plutonium monobismuthide (space group Fm-3m), (110) surface, 11.1 Å thick; DFT-PBEsol (remark: not the ground state); WF: 3.71 eV
CrIr2Rh (space group Ama2); DFT-r2SCAN; electronic density of states near the Fermi level (within about 0.4 eV): 0.899 states/eV per atom; spin polarization P close to the Fermi level: 30.92 %; largest on-site spin moment: 2.353 μ_B
Hf2AlC MAX phase (space group P63/mmc), (11-20) surface, 6.5 Å thick; HSE12 (remark: doubtful: it includes the strain energy of another functional's geometry); surface formation energy: 2.49 J m⁻²
Nb3B2 (space group P4/mbm), Ti incorporated on the Nb sublattice (Ti_Nb) (6-fold site), on 1 of 18 sublattice sites; DFT-r2SCAN; cell length a: 6.199 angstrom; lattice constant c: 3.288 angstrom; doped-site bond distance d_avg, averaged over the 6 nearest neighbours: 2.455 angstrom; ΔV_atom/V_atom: -0.404 %
Mg2Cd5HgTe8 (space group Cm), Sb incorporated on the Te sublattice (Sb_Te) (site 4 of 6), x_Sb = 6.25%; revTPSS (remark: doubtful: the moment doesn't fit the electron count, so bands are partly filled on this k-mesh); total magnetization of the cell: 0.528 μ_B; largest on-site spin moment: 0.103 μ_B
ScAgV2O7 (space group C2), neutral vacancy on the O sublattice (v_O) (site 3 of 4), 33-atom simulation cell; AM05+U; total magnetization of the cell: 2 μ_B; largest on-site spin moment: 0.959 μ_B
KGaPo2 (space group I4/mcm), (101) surface, 5.5 Å thick; DFT-HSE06; computed minimum direct energy gap: 2.248 eV
gallium selenide (space group P-6m2), B incorporated on the Se sublattice (B_Se) (site 1 of 2), on 1 of 16 sublattice sites; r2SCAN+rVV10; largest on-site spin moment: 0.066 μ_B
Ba2Ag3In4Ga (space group C222), Pb substituting for In (site 3 of 3), 1 in 12; DFT-HSE06; electronic density of states near the Fermi level (within about 0.4 eV): 0.466 states/eV per atom
Ga7NP3As3 (space group Cm); DFT-r2SCAN; cell length a: 6.651 angstrom; b-axis lattice constant: 3.841 angstrom; lattice constant c: 22.04 angstrom
Zr4O4Te3S (space group Cm); r2SCAN+D3(BJ); volume: 18.8 Å3/atom
Y4Ga2N (space group I4/mmm), (001) surface, 22.3 Å thick; vdW-DF3-opt2 (remark: doubtful: it includes the strain energy of another functional's geometry); surface formation energy: 0.85 J m⁻²
W5AlN6 (space group P3m1), neutral vacancy on the W sublattice (V_W) (site 1 of 5), 48-site supercell, all Δμ = 0 relative to the elemental phases; PET-MAD-S 1.6 (machine-learned potential); defect formation energy: 1.11 eV
BaIrSbO6 (space group P312), (11-20) surface, 5.3 Å thick; r2SCAN+D3(BJ); total magnetic moment per atom: 0.00 μB per atom
lead(IV) sulfide (space group Pa-3); DFT-HSE06; computed width of the largest electronic gap close to EF: 1.549 eV; computed HOMO-LUMO energy gap ΔEHL: 1.549 eV
La2TaN3O (space group Immm), neutral Ta self-interstitial (Ta_i), 35-site supercell, all Δμ = 0 relative to the elemental phases; SevenNet-l3i5+D3(BJ) (machine-learned potential); defect formation energy: 2.82 eV
Mg3Ag2Ga4Al2 (space group P-3m1), neutral vacancy on the Mg sublattice (V_Mg) (13-fold site), 44-site supercell, all Δμ = 0 relative to the elemental phases; BEEF-vdW (remark: doubtful: it includes the strain energy of another functional's geometry); defect formation energy: 0.47 eV
Au2In3Sb (space group P-4m2); DFT-r2SCAN; electronic density of states near the Fermi level (within about 0.4 eV): 0.335 states/eV per atom
NbIr2Cu, (100) slab, ~8 Å thick ({110} of the parent tetragonal lattice), outermost Cu replaced by Zn; DFT-PBEsol; electronic density of states near the Fermi level (within about 0.2 eV): 0.935 states/eV per atom
Hf3Zr3TaN8 (space group R-3m), neutral Ta antisite on the Hf site (Ta_Hf), 30-atom simulation cell; r2SCAN+SOC; electronic density of states near the Fermi level (within about 0.4 eV): 0.297 states/eV per atom
CaAg3Ga2 (space group P6/mmm), neutral Ga antisite on the Ag site (Ga_Ag), 36-site supercell, all Δμ = 0 relative to the elemental phases; DFT-HSE06 (remark: doubtful: it includes the strain energy of another functional's geometry); defect formation energy: 0.00 eV
SnGe4 (space group I41/a); SevenNet-l3i5 (machine-learned potential); K0: 55 GPa
KNa4I5 (space group Immm), (100) surface, 6.9 Å thick; DFT-r2SCAN; EA: 1.95 eV
MgHf2C (space group R-3m), (11-20) surface, 4.9 Å thick; DFT-r2SCAN; electronic density of states near the Fermi level (within about 0.2 eV): 1.047 states/eV per atom
Ca2SnO4 (space group Pbam), Ge substituting for Sn, 1 in 8; r2SCAN+rVV10; substitution energy: 0.51 eV
ε-indium monoselenide, vanadium incorporated on the Se sublattice (site 1 of 2), on 1 of 16 sublattice sites; rVV10 (remark: doubtful); substitution energy: 3.62 eV
In5Cl3I2 (space group C2/m), (010) surface, 4.8 Å thick; DFT-r2SCAN; surface formation energy: 0.06 J m⁻²
Cu2HgSiSe2Te2 (space group Fmm2); DFT-r2SCAN; volume: 25.3 Å3/atom
Ruddlesden-Popper Sr2TiO4 (space group I4/mmm), (100) surface, 7.7 Å film; r2SCAN+SOC; surface formation energy: 1.11 J m⁻²
VWMoGe6 (space group Fmm2), (100) surface, 9.3 Å film; DFT-PBEsol; surface formation energy: 1.91 J m⁻²
Pd3Au2Al (space group Cmmm), (010) surface, 18.6 Å thick; PET-OMAD-S (machine-learned potential); surface formation energy: 1.64 J m⁻²
TaVSi2P2 (space group P4mm); DFT-HSE06; electronic density of states near the Fermi level (within about 0.4 eV): 0.160 states/eV per atom